* NbHf4N5 in I4/mmm, +3% isotropic strain within the (001) plane: PET-OMat-S (machine-learned potential) elastic strain energy 34.22 meV/atom, average in-plane normal stress (+ tensile, − compressive) 14.80 GPa
* MgCu2 in Fd-3m, -2.25% biaxial strain in the (111) plane, other dimensions held: PET-OMAD-S (machine-learned potential) elastic strain energy 10.48 meV/atom, average in-plane normal stress (+ tensile, − compressive) -5.747 GPa